DFT results

At the rev-vdW-DF2 level, Cu(hfac)(cod) adsorbed on Al-terminated θ-CuAl2(001) (cod: 1,5-cyclooctadiene, hfac: hexafluoroacetylacetonate) (remark: this method missed its lab check on binding energies; a bond is so stretched that an adsorbate may be little more than its pieces; some starts fell apart, so it may be short-lived) shows a ΔG of adsorption at 200 °C and a pressure of 10 Pa, harmonic adsorbate model of -1.62 eV, a ΔG of adsorption at 300 °C and a pressure of 10 Pa, harmonic adsorbate model of -1.31 eV and a ΔG of adsorption at 400 °C and a pressure of 10 Pa, harmonic adsorbate model of -1.00 eV.
According to r2SCAN meta-GGA, TlMg2Li (space group Fm-3m, #225) (geometry optimized at the r²SCAN level) (remark: the lattice has imaginary phonons at 295 K in one or more functionals) has a ρλ at constant λ of 24.1 ×10⁻¹⁶ Ω m².
At the rev-vdW-DF2 level, OH adsorbed on Si-terminated tetragonal MoSi2(112) precovered with 14.5 O per nm² (1.24 nm² cell) (remark: the surface itself rearranges; the layer rearranges into a lower form than its reference; the layer has a lower arrangement that the search missed; may include a further rebuilding of the surface) shows a shortest adsorbate-to-substrate O–Si bond distance of 1.65 Å and a d(O–H) in the adsorbate of 0.97 Å.
According to r2SCAN+rVV10, Sc/Mo co-substituted anatase TiO2 with 2 Sc and 1 Mo on the Ti sublattice per 16 f.u. (most stable configuration found, cell and ions fully relaxed, P-4m2 symmetry) (remark: not checked against measurements) has an average bond length at the Ti sites of 1.946 Å, a shortest bond distance involving titanium of 1.902 Å, a Ti-site ECoN of 5.9, a largest deviation of Ti from its ideal lattice site of 0.13 Å, an average bond length at the Sc sites of 2.059 Å and a shortest bond distance involving scandium of 2.015 Å.
At the r2SCAN-D4//ωB97X-D3(BJ) level, gaseous HfI4 (name: hafnium tetraiodide) (remark: not checked against measurements) shows an ionisation energy (vertical) of 8.94 eV, an ionization energy (adiabatic) of 9.18 eV and an EA_ad of 1.57 eV.
At the DFT (PBEsol) level, Ge-alloyed polar Pca2₁ Hf0.5Zr0.5O2 with Ge on 6.25% of cation sites (film constrained in plane to the (001) net of the polar phase, biaxially strained by -3%, own lowest-energy orientation, alloy modeled by one Hf15Zr15Ge2O64 SQS) (remark: not checked against measurements) shows a calculated energy gap (counting any defect levels) of 3.76 eV.
According to HSE06-D3(BJ)//r2SCAN+rVV10, the etch step (*Si)2(*SiF)GeF → the surface without it + GeF2(g) (GeF2 leaving, with its neighbour's F) on F-terminated Si0.5Ge0.5(100)-(2×1) surface with one F per dimer atom (starting geometry around one Ge atom: Ge-F bond of 1.74 Å, Ge-Si bonds of 2.40, 2.41 and 2.46 Å, in a cell of 1.22 nm²) (remark: r2SCAN+rVV10 missed its lab check on barriers; for the first to leave a perfect terrace; one random arrangement of the alloy; other bonds change too; the products lie above the transition state; the saddle covers only part of the step) has a maximum energy climb along the path through desorption, from any state to a later one of 4.46 eV.
At the PBEsol on r2SCAN geometries level, an interstitial Co solute atom in hydrogen-containing amorphous silicon nitride (SiN:H, 20% H) (charge state q = -1, electron chemical potential at midgap, average over the cells' most stable sites) (remark: not checked against measurements; the glass is a bond-switching model; this method may prefer other sites) shows a solution energy with respect to elemental bulk Co of 1.53 eV and a solution energy relative to a free cobalt atom of -4.29 eV.